Formula; Symmetry; Theory; Remark; Energy of mixing ΔE_mix (reference states: MgB2C2 and CdB2C2, both in space group Pnnm) [meV atom⁻¹]
CdMgB4C4; P2/m; GGA-PBEsol; doubtful: the cell and its end members may not have kept one structure; 7.388